DFT results

lithium gallium selenide (LiGaSe₂) [P4̄m2] by r2SCAN meta-GGA (remark: doubtful) -> orientationally averaged effective hole mass (harmonic average) 0.526 mₑ
calcium arsenide (CaAs₂) [P2₁/m] by PET-OMat-S (machine-learned potential) -> G_VRH 28.23 GPa, VRH Young's modulus 69.99 GPa, isotropic Poisson ratio (VRH) 0.240, longitudinal acoustic velocity (polycrystalline average) 4.270 km s⁻¹, transverse wave speed c_T in a polycrystalline solid 2.499 km s⁻¹, elastic Debye temperature θ_D 289.0 K
Na₂Cs₂OAt₂ [I4/mmm] by PBE0 -> mean atomic volume 37.7 Å³/atom
Li₂Cu₃Ni₃ intermetallic [Fmmm] by TM -> density of states within about 0.4 eV of the Fermi energy 0.870 states/eV per atom